Simulation summary

PBEsol gives ordered CoSi0.25Ge0.75 in Cm a lattice constant a of 11.51 Å, a cell parameter along the b axis of 3.643 Å, a unit-cell parameter c of 4.852 Å, a volumetric mass density of 7.969 g/cc, an average nearest-neighbor distance of 2.337 Å and an angle between the a and c axes of the conventional cell of 99.42 degrees.